Simulation summary

| Compound | Space group | Case | Method | Remark | Result |
|---|---|---|---|---|---|
| Mg3H2Cl4 | I4/mmm | - | PET-OMat-S (machine-learned potential) | without LO-TO splitting | top optical phonon 1612 cm-1 |
| SnSi5C6 | P3m1, no. 156 | neutral missing carbon atom (v_C) (site 4 of 6), 48-atom cell, μi = μi(pure element) | DFT (LDA) | doubtful: it includes the strain energy of another functional's geometry | defect formation energy 3.77 eV |